Simulation summary

With PBE, we obtain for Y6RhTe2 (No. 189) an energy of formation of -0.84 eV/atom.
Calculations on BeB2O4 (No. 9) with r2SCAN yield an energy of formation of -2.68 eV/atom.
With r2SCAN, we obtain for GdPd3As2 (No. 12) an energy of formation of -0.84 eV/atom.
Calculations on ZrP2S6 (No. 84) with r²SCAN+rVV10 yield an energy of formation of -0.80 eV/atom.